Simulation summary

HSE06 hybrid DFT run on EuSrO2 (space group Pm) finished: net spin moment = 1.75 μB per atom
r2SCAN meta-GGA run on Pd2Co3Fe5 (space group No. 123) finished: net spin moment = 2.10 μB per atom